Computed values

crystal & symmetry & theory & electrons per atom (filled shells, N 2p) & band centre from the valence band top (filled shells, N 2p) [eV] & electrons per atom (filled shells, H 1s) & band centre from the valence band top (filled shells, H 1s) [eV] & electrons per atom (filled shells, Cl 3p) & band centre from the valence band top (filled shells, Cl 3p) [eV] \\
\hline
C24H20Cd2Cl2N12O2 & P-1 & r2SCAN+rVV10 & 3.4 & -4.41 & 0.6 & -6.18 & 5.7 & -1.38 \\